Calculations on an O atom (bonded to 2 In and 1 Zn at 1.88 to 2.09 Å) in InGaZnO4 (amorphous, quench rate = 3 K/ps) (undefected host, quenched structure no. 8) with r²SCAN with semicore states (remark: such values missed their lab check; a learned potential made the glass) yield a quadrupole coupling C_Q of ¹⁷O of 5.16 MHz.